Computed values

We ran r2SCAN on an O atom (bonded to 3 Ga at 1.80 to 2.03 Å) in amorphous Ga2O3 (defect-free, quenched sample 1) (remark: such values missed their lab check; a learned potential made the glass; the sign means little, as η is near 1) and found that its quadrupole coupling C_Q of ¹⁷O is 3.08 MHz and its field-gradient asymmetry η is 1.
When an O atom (neighbours Zn at 1.95 Å (which has 3 O), Zn at 2.07 Å (4 O), In at 2.16 Å (5 O), In at 2.20 Å (5 O); 2.7 Å from the defect) at an O vacancy holding two H (charge 0; as two H on metals; the missing O was bonded to 1 In, 1 Ga and 2 Zn; nearest metals Ga at 1.8 Å, Zn at 2.0 Å, In at 2.2 Å, Zn at 2.3 Å and In at 3.6 Å) in a-InGaZnO4 (cooling rate 270 K/ps) is calculated with LAK on r2SCAN geometries (remark: such values missed their lab check; a learned potential made the glass), the quadrupole coupling C_Q of ¹⁷O is 1.45 MHz and the field-gradient asymmetry η is 0.82.
When an O atom (bonded to 2 Ga and 1 Zn; 3.61 Å from the defect) at interstitial H (charge +1; as a hydroxyl; nearest metals Ga at 2.4 Å, Ga at 2.4 Å, Ga at 2.7 Å, Ga at 2.8 Å and Ga at 3.2 Å) in amorphous 1:2:1 indium-gallium-zinc oxide is calculated with r2SCAN (remark: such values missed their lab check; a learned potential made the glass; includes a lasting rearrangement of the glass), the quadrupole coupling C_Q of ¹⁷O is 4.97 MHz and the field-gradient asymmetry η is 0.37.
We ran HSE06 on r2SCAN geometries on an O atom (neighbours Ga at 1.85 Å (which has 4 O), Zn at 1.98 Å (4 O), Zn at 2.00 Å (4 O), Zn at 2.31 Å (4 O); 3.37 Å from the defect) at an O vacancy holding one H (charge +1; as H on metal; the missing O was bonded to 2 Ga and 1 Zn; nearest metals Ga at 1.8 Å, Zn at 1.9 Å, Zn at 2.5 Å, Ga at 3.2 Å and Zn at 3.6 Å) in Ga-Zn-O in the amorphous phase (Ga:Zn at. ratio 1:2) (remark: such values missed their lab check; a learned potential made the glass; includes a lasting rearrangement of the glass) and found that its quadrupole coupling C_Q of ¹⁷O is 2.88 MHz and its field-gradient asymmetry η is 0.18.
We ran HSE06 on r2SCAN geometries on an O atom (bonded to 1 In and 2 Ga; 3.52 Å from the defect) at an O vacancy holding one H (charge +1; as H on metal; the missing O was bonded to 1 In, 1 Ga and 2 Zn; nearest metals Zn at 1.9 Å, Zn at 1.9 Å, In at 2.3 Å, Ga at 2.9 Å and Ga at 3.6 Å) in amorphous In-Ga-Zn oxide (In:Ga:Zn = 1:1:2) (remark: such values missed their lab check; a learned potential made the glass) and found that its quadrupole coupling C_Q of ¹⁷O is 4.27 MHz.
We ran r2SCAN on an O atom (bonded to 1 In, 1 Ga and 1 Zn at 1.86 to 2.13 Å) in amorphous 5:1:3 indium-gallium-zinc oxide (defect-free, melt-quenched sample 4) (remark: such values missed their lab check; a learned potential made the glass) and found that its quadrupole coupling C_Q of ¹⁷O is 4.72 MHz and its field-gradient asymmetry η is 0.49.
When an O atom (bonded to 1 Ga and 2 Zn; 3.56 Å from the defect) at an O vacancy holding one H (charge -1; as H on metal; the missing O was bonded to 1 In and 2 Ga; nearest metals Ga at 1.5 Å, Ga at 1.7 Å, In at 2.7 Å, Zn at 3.1 Å and In at 3.5 Å) in amorphous 1:3:2 indium-gallium-zinc oxide is calculated with r2SCAN (remark: such values missed their lab check; a learned potential made the glass; metals trap two of the electrons, and in HSE06 such forms are almost never as stable as charge +1), the quadrupole coupling C_Q of ¹⁷O is 4.49 MHz and the field-gradient asymmetry η is 0.38.
We ran r2SCAN with semicore states on an O atom (bonded to 1 Ga and 2 Zn at 1.84 to 1.92 Å) in amorphous In-Ga-Zn oxide (In:Ga:Zn = 2:2:1) (defect-free, quenched sample 8) (remark: such values missed their lab check; a learned potential made the glass) and found that its quadrupole coupling C_Q of ¹⁷O is 4.66 MHz.